Calculations on ReSTe (space group R3m) (+1% biaxial strain in the (0001) plane) with r2SCAN+D3(BJ) yield an out-of-plane strain ε⊥ for the (0001) orientation of -1.063 %.

With GGA-PBEsol, we obtain for PtMo (space group P-6m2, no. 187) (-2% equibiaxial strain in (0001)) an out-of-plane strain ε⊥ for the (0001) orientation of 1.496 %.

With PBE+D3(BJ), we obtain for MoWSe2Te2 (space group P-6m2, no. 187) (-1.5% equibiaxial strain in (0001)) an out-of-plane strain ε⊥ for the (0001) orientation of 0.640 %.

With GGA-PBEsol, we obtain for NaK2Cl3 (space group P-3m1, no. 164) (+1.5% equibiaxial strain in (0001)) an out-of-plane strain ε⊥ for the (0001) orientation of -1.439 %.

With rev-vdW-DF2, we obtain for MoTaSe2Te2 (space group P3m1, no. 156) (-1.2% equibiaxial strain in (0001)) an out-of-plane strain ε⊥ for the (0001) orientation of 0.448 %.

Calculations on Sn6S (space group P-31c, no. 163) (+1% equibiaxial strain in (0001)) with rev-vdW-DF2 yield an out-of-plane strain ε⊥ for the (0001) orientation of -0.851 %.

With PBE+D3(BJ), we obtain for Ti3LiSe6 (space group P-3m1, no. 164) (-1.2% equibiaxial strain in (0001)) an out-of-plane strain ε⊥ for the (0001) orientation of 0.650 %.

Calculations on Ga5Al3Se6S2 (space group P3m1) (-1% biaxial strain in the (0001) plane) with PBE+D3(BJ) yield an out-of-plane strain ε⊥ for the (0001) orientation of 0.552 %.

With r2SCAN+D3(BJ), we obtain for Ca2P (space group R-3m) (-1% biaxial strain in the (0001) plane) an out-of-plane strain ε⊥ for the (0001) orientation of 0.507 %.

Calculations on SnGe2SeTe2 (space group P3m1) (-1.5% biaxial strain in the (0001) plane) with GGA-PBEsol yield an out-of-plane strain ε⊥ for the (0001) orientation of 1.524 %.

Calculations on CaPd5 (space group P6/mmm) (-0.8% biaxial strain in the (0001) plane) with GGA-PBEsol yield an out-of-plane strain ε⊥ for the (0001) orientation of 0.586 %.

With r²SCAN, we obtain for Pt6GeSi2 (space group P-6, no. 174) (-1.5% equibiaxial strain in (0001)) an out-of-plane strain ε⊥ for the (0001) orientation of 2.357 %.

Calculations on PtS2 (space group P-3m1) (-1% biaxial strain in the (0001) plane) with PBE+D3(BJ) yield an out-of-plane strain ε⊥ for the (0001) orientation of 1.610 %.

With GGA-PBEsol, we obtain for TlZnGd (space group P6_3/mmc, no. 194) (-0.8% equibiaxial strain in (0001)) an out-of-plane strain ε⊥ for the (0001) orientation of 0.947 %.

Calculations on Ga2InScO6 (space group P-3m1, no. 164) (-2% equibiaxial strain in (0001)) with GGA-PBEsol yield an out-of-plane strain ε⊥ for the (0001) orientation of 2.007 %.

Calculations on Pb2SeTe (space group R-3m) (-1% biaxial strain in the (0001) plane) with GGA-PBEsol yield an out-of-plane strain ε⊥ for the (0001) orientation of 1.068 %.

Calculations on InSc2N3 (space group P-3m1, no. 164) (-1.2% equibiaxial strain in (0001)) with GGA-PBE yield an out-of-plane strain ε⊥ for the (0001) orientation of 0.595 %.

Calculations on TaLaMg2O6 (space group R-3, no. 148) (-2% equibiaxial strain in (0001)) with GGA-PBEsol yield an out-of-plane strain ε⊥ for the (0001) orientation of 1.479 %.

Calculations on delta-MoN (space group P6_3mc, no. 186) (-1% equibiaxial strain in (0001)) with DFT-LDA yield an out-of-plane strain ε⊥ for the (0001) orientation of 0.632 %.

With DFT-LDA, we obtain for wurtzite AlSb (+1.5% equibiaxial strain in (0001)) an out-of-plane strain ε⊥ for the (0001) orientation of -0.717 %.

With GGA-PBE, we obtain for Pd6SiGe2 (space group P3) (+0.8% biaxial strain in the (0001) plane) an out-of-plane strain ε⊥ for the (0001) orientation of -1.480 %.

With GGA-PBEsol, we obtain for GaSbP6 (space group R3m, no. 160) (-2% equibiaxial strain in (0001)) an out-of-plane strain ε⊥ for the (0001) orientation of 2.913 %.

Calculations on Ga6PN5 (space group P31m, no. 157) (+1% equibiaxial strain in (0001)) with GGA-PBEsol yield an out-of-plane strain ε⊥ for the (0001) orientation of -0.477 %.

With GGA-PBE, we obtain for NbTaLi2O6 (space group R3, no. 146) (+1.5% equibiaxial strain in (0001)) an out-of-plane strain ε⊥ for the (0001) orientation of -0.814 %.